Formula & System & Functional & Remark & ΔE$_{seg}$, most stable site, referenced to the like site in bulk NiSi (negative for binding) [eV] \\
\hline
Cu substituting for Ni at the (110) twin boundary in MnP-type NiSi & 1.47 solute atoms per nm² & RPBE & not checked against measurements & -0.26 \\